Within r2SCAN, Ba3Hf2O7 (I4/mmm) is found to have an electronic contribution to the dielectric constant of 4.16, a minimum optical phonon frequency at q = 0 of 64 1/cm, a highest zone-centre phonon wavenumber with the longitudinal-optical (LO) correction of 685 1/cm and a mean polar phonon frequency of 150 1/cm.